First-principles data

According to RPA@r2SCAN, RbNaBr2 (R-3m) has a ΔHf of -1.99 eV atom⁻¹.
At the GGA-PBEsol level, AlIn3Ga2As2P4 (C2) shows an estimated Vickers hardness (empirical correlation) of 5.545 GPa, a longitudinal acoustic velocity (polycrystalline average) of 5.090 km/s, an aggregate shear-wave velocity VS of 2.819 km/s and a Debye characteristic temperature from elastic data of 326.5 K.